DFT results

| Formula | Space group | System | Method | Mean outward shift of the defect site's first shell of neighbours [Å] | Largest shift of a host atom [Å] |
|---|---|---|---|---|---|
| Al₅P₂As₂Sb | No. 44 | neutral P vacancy (VP) (site 2 of 2), 30-atom supercell | r2SCAN | -0.150 | 0.223 |
| cesium aluminum molybdate | No. 164 | neutral Mo vacancy (VMo), 36-atom supercell | PBEsol | -0.459 | 0.833 |
| MgCd2ZnTe4 | I-4 | neutral Mg-on-Zn antisite, 32-atom cell | PBE | 0.100 | 0.102 |
| HfWN2 | P-6m2 | neutral N vacancy, 36-atom cell | PBE | -0.044 | 0.097 |
| Nb₂TaTiC₂ | No. 156 | neutral Nb-on-Ta antisite (NbTa), 24-atom supercell | PBEsol | 0.006 | 0.006 |
| AlGa₄As₅ | No. 8 | neutral As vacancy (VAs) (site 5 of 5), 30-atom supercell | LDA | -0.295 | 0.536 |
| GaIn₃P₄ | No. 115 | neutral Ga vacancy (VGa), +1.6% biaxial strain in the (001) plane of the ordered structure, 32-atom supercell | PBE | -0.027 | 0.096 |
| Zn₃CdSSe₃ | No. 160 | neutral S vacancy (VS), 32-atom supercell | LDA | -0.222 | 1.079 |
| Ga₃In₄As₇ | No. 8 | neutral As vacancy (VAs) (site 4 of 7), 42-atom supercell | PBEsol | -0.297 | 1.058 |
| CaF2-type cobalt disilicide | - | neutral Si vacancy (VSi), 24-atom supercell | PBE | -0.013 | 0.015 |
| Nb2AlC MAX phase | P63/mmc | neutral Nb-on-Al antisite, 32-atom cell | PBE | 0.021 | 0.061 |
| KBBF (Be₂KBO₃F₂) | No. 155 | neutral B vacancy (VB), 36-atom supercell | PBE | 0.103 | 0.103 |
| Mg2TiGeO6 | R3 | neutral Ti-on-Ge antisite, 40-atom cell | LDA | 0.039 | 0.062 |
| Mo₃W₃Nb | No. 160 | neutral Mo vacancy (VMo) (next to 3 Mo, 3 Nb and 2 W), 28-atom supercell | PBEsol | -0.030 | 0.094 |
| Ta₂Ti₃Si₃ | No. 40 | neutral Si vacancy (VSi) (site 3 of 3), 32-atom supercell | PBEsol | -0.007 | 0.163 |
| copper chromium disulfide | No. 160 | neutral S-on-Cu antisite (SCu), 28-atom supercell at +3% (0001) epitaxial strain | PBEsol | 0.091 | 0.479 |
| Ni3Fe | I4/mmm | neutral Ni vacancy (site 2 of 2), 32-atom cell | PBE | -0.027 | 0.045 |
| lanthanum yttrium oxide | No. 156 | neutral O vacancy (VO) (site 3 of 9), 45-atom supercell | PBEsol | 0.021 | 0.079 |
| Mg3Zn5O8 | Amm2 | neutral Zn vacancy (site 1 of 3), 32-atom cell | LDA | 0.172 | 0.188 |
| GeSi5C6 | P3m1 | neutral Si vacancy (site 3 of 5), 48-atom cell | r2SCAN | 0.271 | 0.325 |
| B2 AlIr | No. 221 | neutral Al-on-Ir antisite (AlIr), 32-atom supercell | PBEsol | 0.043 | 0.048 |
| Ga₂Al₂AsPSb₂ | No. 6 | neutral Al vacancy (VAl) (next to 1 As and 3 Sb), 32-atom supercell | PBE | -0.381 | 0.504 |
| In₃P₂As | No. 156 | neutral In vacancy (VIn) (next to 3 As and 1 P), 24-atom supercell | PBE | -0.276 | 0.297 |
| GaInN₂ | No. 156 | neutral In vacancy (VIn), 36-atom supercell | PBEsol | 0.059 | 0.196 |
| tungsten diselenide | No. 194 | neutral W vacancy (VW), 24-atom supercell at -1.2% (0001) epitaxial strain | PBE+D3(BJ) | -0.058 | 0.059 |
| ThCr2Si2-type Ni₂KSe₂ | - | neutral K vacancy (VK), 25-atom supercell | PBE | -0.019 | 0.128 |
| Al₅GaN₆ | No. 157 | neutral Ga-on-N antisite (GaN) (site 1 of 3), 36-atom supercell | PBE | 0.347 | 0.565 |
| TaTiSr₂O₆ | No. 123 | neutral Sr vacancy (VSr), 30-atom supercell | PBE | 0.063 | 0.119 |
| W3S4Se2 | Cm | neutral S vacancy (site 3 of 4), 27-atom cell | rev-vdW-DF2 | -0.034 | 0.084 |
| Fe | I4/mmm | neutral Fe vacancy, 32-atom cell | PBE | -0.018 | 0.039 |
| Co₂Zr | No. 227 | neutral Co vacancy (VCo), 24-atom supercell | PBEsol | 0.002 | 0.025 |
| Ta2Nb3N5 | P-6m2 | neutral Ta vacancy, 40-atom cell | PBEsol | 0.076 | 0.152 |